Calculated properties

At the DFT-r2SCAN level, Cs2PbPuO6 [C2/m] shows a nearest neighbours (Pu–O) of 1.90 Å, a nearest neighbours (Pb–O) of 2.05 Å and a nearest neighbours (Cs–O) of 3.07 Å.